hybrid DFT (HSE06) run on PdPtAgGa [I4/mmm, No. 139], -2% (001) biaxial strain finished: theoretical VBM–CBM gap = 0.0 eV
LDA (VWN) run on VCo3Al2 [P4/mmm, No. 123], +1.2% [001] uniaxial strain finished: theoretical VBM–CBM gap = 0.0 eV
GW (G0W0 from PBEsol) run on SnGeTiO6 [P312, No. 149], fixed SnGeSiO6 cell finished: theoretical VBM–CBM gap = 5.0 eV
DD-r2SCANH+SOC run on BaBi2S4 [Cmcm] finished: theoretical VBM–CBM gap = 0.9 eV